Simulation summary

| Compound | Space group | System | Theory | Remark | Result |
|---|---|---|---|---|---|
| cleavage of adsorbed SiN(C(CH3)(NCH3))(CH3) into surface-bound N,N'-dimethylacetamidinate and Si* on the (10-15) face of ruthenium | - | Me-amd: N,N'-dimethylacetamidinate | rev-vdW-DF2 | not checked against measurements | reaction energy (each species adsorbed separately) -0.46 eV |
| gaseous Si(iPr)Cl3 | - | name: trichloro(isopropyl)silane | ωB97M-V//ωB97X-D3(BJ) | - | change in the cation's energy on relaxing from the neutral's geometry -0.91 eV |
| N2O on 1 ML CH3-capped Si(111) (one CH3 atop each top Si) | - | coverage 0.87 per nm², reacted: CH3N2O (with CH3 from the surface, on Si) | rev-vdW-DF2//r²SCAN+rVV10 | not checked against measurements; other products may be lower | reactive adsorption energy from the gas (negative if exothermic) -0.41 eV |
| reaction Si(CH3)2(N(CH3)2)* → Si(CH3)(N(CH3)2)* + CH3* on Mo(110) | - | - | harmonic transition-state theory on optB88-vdW//rev-vdW-DF2 | the same calculation in rev-vdW-DF2 missed its lab check on barriers | log10 of the forward rate constant in s⁻¹ (200 °C) 6.8; log10 of the forward rate constant in s⁻¹ (300 °C) 7.9; log10 of the forward rate constant in s⁻¹ (400 °C) 8.7; log10 of the backward rate constant in s⁻¹ (300 °C, per site at unit coverages) 3.9 |
| alpha-quartz silicon dioxide | P3_221 | vacancy on the silicon sublattice (V_{Si}), spin magnetic moments of 0 and 1 μB in charge states 0 and -1, respectively, metastable in charge state -1 | DD-r²SCAN | a lower electronic state was found; one charge is never the lowest (negative U); such values missed their lab check | vertical photoionization energy (electron release from charge -1) 9.13 eV; vertical emission energy if radiative (hole capture at charge -1) 1.45 eV |
| α-AlF3(01-12) (CN = 5 site) | - | reaction Al* + 3 F* + 2 HCl(g) → Al vacancy + AlFCl2(g) + 2 HF(g) at a top Al atom (originally bonded to 5 F), 1.92 nm² supercell | r²SCAN+rVV10 | this method missed its lab check on which materials etch | overall reaction energy per atom removed 6.13 eV |
| HfO2:Si (space group P42/nmc, 12.5 at.% Si on a cation basis, dopants successively filling neighboring cation planes ⊥ the polar phase's a axis) | - | Hf28Si4O64 periodic cell, no epitaxial constraint, relaxed lattice | r²SCAN+rVV10 | not checked against measurements; the tetragonal cell is distorted, and is tetragonal only on average | mean optical permittivity 4.55 |
| Si2Cl6 adsorbed on the Co/Si-terminated CoSi(100) surface | - | - | RPBE//rev-vdW-DF2 | the same calculation in rev-vdW-DF2 missed its lab check; some starts fell apart, so it may be short-lived | adsorption energy (negative if bound) 0.14 eV; formation energy (against HCl(g), SiH4(g) and H2(g)) -3.87 eV |
| Ir(111) with a quarter monolayer of O adsorbed at fcc hollows in a (2×2) pattern | - | surface Ir atom (bonded to 9 Ir, and to Cl of the adsorbate; 1.2 Å below the adsorbate-free surface's top heavy atom) beside reacted HCl (split into Cl (on Ir) and H (on Ir)), areal coverage of 0.98 per square nanometer | RPBE ΔSCF on r²SCAN+rVV10 geometries | other products may be lower | core-level Ir 4f7/2 binding energy (from the Fermi level, calibrated to one measured line) 60.59 eV; core-level Ir 4f7/2 binding-energy shift (relative to the substrate's own line) -0.22 eV |
| monoclinic hafnium dioxide | P2_1/c | nickel substitutional on hafnium (Ni_{Hf}), charge -2, spin 1, about C1 symmetry, nucleus: Hf with 7 O at 1.97 to 2.28 Å, 3.78 Å from the atom with the most spin | PBEsol on HSE06 geometries | - | net spin on the atom (in its Voronoi cell) 0.006 electrons |
| ZnTe (zinc telluride) | F-43m | Sc on Zn's site at the intrinsic stacking fault on (111), net charge +1 e | PBEsol on r²SCAN geometries | not checked against measurements | segregation energy (on the site nearest the fault plane, negative if bound, from the side of the polar fault on which the guest's energy is lower) -0.059 eV |
| AlMe3 adsorbed on amorphous InGaZnO4 with 6.9 OH per nm² | - | coverage 0.86 per nm², reacted: split into AlC2H6 (on O) and CH3 (on Ga), 1 Al-C bond opened | ωB97M-V//r²SCAN+rVV10 | not checked against measurements; one small patch, and a learned potential made the glass; counts from the monomer, though the vapour can be largely dimers; the surface is metastable, as it has a lower form; other products may be lower | reactive adsorption energy from the gas (negative if exothermic) -2.92 eV |
| bare (100)-oriented MgO substrate | - | etch step Cl2(g) → Cl (on 1 Mg) + Cl (on 1 O) (Cl2 breaking its Cl-Cl bond), cell area 1.41 nm² | HSE06-D3(BJ)//r²SCAN+rVV10 | - | theoretical gap of the thin slab with its surface states (before the step) 4.87 eV; highest occupied level of the slab (before the step, relative to vacuum) -6.11 eV; lowest unoccupied level of the slab (before the step, relative to vacuum) -1.24 eV; theoretical gap of the thin slab with its surface states (at the transition state) 2.54 eV; theoretical gap of the thin slab with its surface states (with the products adsorbed) 2.57 eV |
| amorphous In-Ga-Zn oxide (In:Ga:Zn = 10:1:1) | - | O atom (bonded to 4 In; 3.67 Å from the defect) at an O vacancy holding two H (charge 0; as two H on metals; the missing O was bonded to 4 In; nearest metals In at 2.1 Å, In at 2.2 Å, In at 2.3 Å, In at 2.3 Å and In at 3.4 Å) | DFT-r2SCAN | not checked against measurements; a learned potential made the glass; with the core hole its sign may differ | initial-state O 1s binding-energy shift (relative to its element's mean in the defect-free film) -0.26 eV; initial-state O 1s binding-energy shift (relative to the same atom without the defect) -0.22 eV |
| gaseous TaMeCl3⁻ | - | triplet, anion of: trichloro(methyl)tantalum | r²SCAN-D4//ωB97X-D3(BJ) | the singlet is spin-contaminated, so the true gap may differ much; a ground state's spin is unsure | electronic energy of the singlet relative to the triplet 0.11 eV |
| HfBi2 | Pnnm | r2SCAN cell and atomic positions, with b > a > c | r²SCAN + Boltzmann transport with a constant relaxation time | this method missed its lab check on Hall coefficients for a constant mean free path; without dispersion, so weakly bound layers or chains may lie too far apart; the mean Hall coefficient's sign depends on the scattering that is assumed; so anisotropic that a polycrystal's value can lie far from the mean | ordinary weak-field Hall coefficient at 295 K (negative if electron-like) (field along a) 6.88 ×10⁻¹⁰ m³/C; ordinary weak-field Hall coefficient at 295 K (negative if electron-like) (field along b) -7.75 ×10⁻¹⁰ m³/C; ordinary weak-field Hall coefficient at 295 K (negative if electron-like) (field along c) -13.9 ×10⁻¹⁰ m³/C; ordinary weak-field Hall coefficient at 295 K (negative if electron-like) (averaged over directions) -4.93 ×10⁻¹⁰ m³/C |
| electron-attachment-induced cleavage of vapor-phase WBr5 into neutral WBr4 and the atomic bromine anion | - | - | CCSD(T)//ωB97X-D3(BJ) | not checked against measurements | thermochemical threshold energy at 0 K -1.26 eV |
| polar orthorhombic (Pca21) ZrO2 with Ce on 6.25% of the cation sites | - | stress-free, one Zr30Ce2O64 SQS, monodomain, 1 = long axis, 3 = polarization direction with fluorite as the nonpolar reference | DFT-PBEsol | not checked against measurements | elastic constant C11 353 GPa; elastic constant C22 370 GPa; elastic constant C33 358 GPa; elastic constant C23 128 GPa; elastic constant C13 114 GPa; elastic constant C12 145 GPa |
| reactant complex of the gas-phase reaction HfCpCl3 + Si(NH2)(OSiH3)3 → Hf(NH2)Cl3 + Si(OSiH3)3(cyclo[CHCHCHCHCH]) | - | singlet; second reactant: a molecular model of an amino group on oxide; surface modeled: silicon oxynitride | PBE0-D3(BJ)//ωB97X-D3(BJ) | not checked against measurements | enthalpy at 298 K relative to the separated reactants -57.2 kJ/mol |
| Lu2Pd2Pb | P4/mbm | r2SCAN structure | HSE06 + Boltzmann transport with a constant relaxation time | the same calculation in r2SCAN missed its lab check on Hall coefficients for a constant mean free path | ordinary weak-field Hall coefficient at 295 K (negative if electron-like) (field along a) 1.38 ×10⁻¹⁰ m³/C; ordinary weak-field Hall coefficient at 295 K (negative if electron-like) (field along c) -1.05 ×10⁻¹⁰ m³/C; ordinary weak-field Hall coefficient at 295 K (negative if electron-like) (averaged over directions) 0.570 ×10⁻¹⁰ m³/C |
| 2H-MoS2 | P63/mmc | Y on Mo's site | r²SCAN+rVV10 | the spin is unsure | unpaired electrons (charge 0) 1; unpaired electrons (charge -2) 1; unpaired electrons (charge -3) 0.0; local moment on the Y atom (charge 0, in its PAW sphere) 0.06 μB; local moment on the Y atom (charge -2, in its PAW sphere) 0.06 μB |
| metal-ferroelectric-metal stack of (001)-oriented Pca2_1 ZrO2 and Ni-terminated NiSi2(001) at zero bias | - | 8-cation-layer film, CaF2-type NiSi2 electrodes strained to the film's lattice, monodomain, sharp interfaces, polarization referenced to the cubic fluorite phase | r²SCAN+rVV10 | this method missed its lab check; the electrode is strained by up to 5.8%; includes any change in the interface's bonding | change in the electron barrier on polarization switching (pointing away from the electrode minus toward it) -0.13 eV; change in the electron barrier on polarization switching (pointing away from the electrode minus toward it, scaled to a thick film) -0.12 eV; effective screening length -0.010 Å |
| otherwise clean GaN(10-10) | - | reaction CH3* → CH2* + H* (decomposition of an adsorbed fragment; the group's H moves to a surface N atom that is three or more bonds from its site, and its C atom bonds to a surface Ga atom that is two bonds from its site) at two bonded surface atoms (Ga-CH3 and N-H), 1.32 nm² cell | r²SCAN+rVV10 | - | H-N distance at the transition state (a bond that the reaction forms) 1.39 Å; C-Ga distance at the transition state (a bond that the reaction forms) 2.29 Å; C-H distance at the transition state (a bond that the reaction breaks) 1.52 Å; lower bound on the transition state's imaginary frequency 1721 cm-1 |
| CrB-type strontium monosilicide | - | unit cell chosen so that c < a < b | RPBE + Boltzmann transport with electron-phonon scattering | the same calculation in r2SCAN missed its lab check | phonon-limited resistivity at 295 K (along a) 50.3 μΩ cm; phonon-limited resistivity at 295 K (along b) 91.1 μΩ cm; phonon-limited resistivity at 295 K (along c) 24.4 μΩ cm; phonon-limited resistivity at 295 K (from the conductivity's mean over directions) 41.8 μΩ cm; electron mean free path at 295 K, as ρλ over the phonon-limited resistivity 8.74 nm |
| tetragonal P42/nmc phase of ZrO2 with Sn on 6.25% of the cation sublattice and charge-uncompensated vacancies on 3.12% of the O sublattice | - | fully relaxed Zr30Sn2O62 supercell, one special quasi-random structure | DFT-PBEsol | the same calculation in r2SCAN+rVV10 missed its lab check | mean static permittivity (at fixed strain) 43.7; lowest principal static permittivity (at fixed strain) 21.1; middle principal static permittivity (at fixed strain) 53.4; highest principal static permittivity (at fixed strain) 56.6 |
| amorphous In-Zn oxide (In:Zn = 5:1) | - | In atom (bonded to 6 O; 3.25 Å from the defect) at an O vacancy (charge 0; the missing O was bonded to 3 In; nearest metals In at 1.9 Å, In at 2.5 Å, In at 2.5 Å, In at 3.1 Å and In at 3.3 Å) | HSE06 on r²SCAN geometries | such values missed their lab check, which had only other elements; a learned potential made the glass; it may ionize in a larger cell | quadrupole coupling C_Q of ¹¹⁵In 194 MHz |
| non-crystalline In–Ga–Zn oxide with [In]:[Ga]:[Zn] = 2:1:1 | - | In atom (bonded to 6 O; 2.95 Å from the defect) at interstitial H (charge -1; as a hydroxyl; nearest metals In at 2.6 Å, In at 2.6 Å, Ga at 2.6 Å, In at 3.0 Å and In at 3.1 Å) | DFT-r2SCAN | not checked against measurements; a learned potential made the glass; it may ionize in a larger cell; metals trap two of the electrons, and in HSE06 such forms are almost never as stable as charge +1; includes a lasting rearrangement of the glass; without the cell's charged background, about 0.2 eV higher per unit of positive charge; with the core hole its sign may differ | initial-state In 1s binding-energy shift (relative to its element's mean in the defect-free film) 0.14 eV; initial-state In 1s binding-energy shift (relative to the same atom without the defect) -0.04 eV |
| beta-silicon nitride | - | phosphorus-phosphorus pair (P_{Si}–P_{Si}), charge +1, spin 1/2, about C1 symmetry, nucleus: Si with 4 N at 1.72 to 1.76 Å, 3.02 Å from the atom with the most spin | DFT-HSE06 | this charge is never the stable one; the isotropic part lacks core polarization | principal ²⁹Si hyperfine value (smallest in size) -21.0 MHz; principal ²⁹Si hyperfine value (middle in size) -21.2 MHz; principal ²⁹Si hyperfine value (largest in size) -25.5 MHz |
| gas-phase dissociative ionization e⁻ + Mg(NMe2)2 → Mg(NMe2) + NMe2⁺ + 2 e⁻ | - | - | r²SCAN-D4//ωB97X-D3(BJ) | not checked against measurements; a ground state's spin is unsure; the ion is taken intact, though it has a lower isomer | thermochemical threshold energy at 0 K 11.16 eV |
| first intermediate in the aqueous cleavage of the Si-N bond of Si(NH2)3-NHSiH3 (a cluster model of silicon nitride) by water (helped by acetic acid) | - | 3 further explicit waters, etchant at 1 mol/L, associative path; at this point: adduct | ωB97M-V/SMD//B3LYP-D4 | - | Si-N Wiberg bond order (bond to the leaving group) 0.72; intrinsic atomic orbital charge on the central Si 1.71 e; intrinsic atomic orbital charge on the leaving N -1.17 e; Si-O Wiberg bond order (new bond) 0.43 |
| initially bare W(110), after adsorbing 3.5 Cl per nm² | - | 0.85 nm² cell | RPBE//r²SCAN+rVV10 | r2SCAN+rVV10 missed its lab check on level shifts | work function 4.27 eV; change in work function from the unmodified surface -0.37 eV |
| gaseous TeH | - | name: tellurium monohydride | ωB97M-V//ωB97X-D3(BJ) | not checked against measurements | vertical ionization energy 9.07 eV; adiabatic ionization energy 9.07 eV; vertical electron affinity 1.96 eV; anion vertical detachment energy 1.96 eV |